DFT results

Sc6Sn2O in P-3m1
functional: r2SCAN
ΔE$_{f}$: -1.16 eV atom⁻¹

K$_{3}$Ni$_{2}$O$_{4}$ in Cmcm, orthorhombic
functional: r²SCAN+U
crystal density: 3.45 g/cm^3
E$_{hull}$ (compound itself excluded from the hull): -11 meV/atom

ScTiN$_{2}$ in R$\bar{3}$m, rhombohedral
functional: r²SCAN+rVV10
net spin moment: 0.00 μB per atom

Ti$_{5}$VC$_{6}$ in C2/m, monoclinic
functional: LDA
ΔE$_{f}$: -0.88 eV atom⁻¹

Y$_{7}$Ru$_{2}$Te$_{2}$ in Imm2, orthorhombic, (010) slab
functional: r2SCAN
surface energy σ: 0.77 J m-2

D019 Fe$_{3}$Sn in P6$_{3}$/mmc, hexagonal
functional: r2SCAN
site magnetic moment (max.): 2.78 μB
saturation magnetic polarisation J$_{s}$: 1.64 T
unsigned degree of spin polarisation at E$_{F}$: 31 %
FM stabilisation energy against the most favourable competing order: 49 meV per magnetic atom
observed: ordered moment 2.27 μB (D0_19, for Fe, 77 K), saturation magnetisation 1.48 T (300 K)

NaAg$_{3}$TiTe$_{4}$ in P$\bar{4}$3m, cubic
functional: r²SCAN+rVV10
ΔE$_{f}$: -0.48 eV atom⁻¹

SrYF$_{5}$ in C2/c, monoclinic
functional: HSE06
theoretical E$_{g}$^dir: 9.54 eV